First-principles data

Compound & Space group & Functional & High-frequency relative permittivity & Lattice contribution to the static dielectric constant & Optical refractive index & Refractive index anisotropy (Δn) & sub-bandgap reflectance & Electronic polarizability volume [Å³ per formula unit] \\
\hline
SrRuO3 & Cm & PBEsol+U & 11.9 & 21.4 & 3.45 & 1.739 & 0.303 & 11.8 \\